DFT results

At the PET-OMAD-S (machine-learned potential) level, monoclinic W3Mo2Si10 in C2/m shows a bulk modulus of 209 GPa.
According to DFT (LDA), GaBNP in P3m1 has a density of states within about 0.2 eV of the Fermi level of 0.218 states/eV per atom.
At the DFT-PBE level, tetragonal TiCoNiAg in P4mm shows a volume of 13.6 Å³ per atom.
At the DFT-r2SCAN level, AuAlSb4O12 in P2/m (+0.8% biaxial strain in the (010) plane) (remark: doubtful) shows a density of states within about 0.4 eV of the Fermi level of 0.089 states/eV per atom.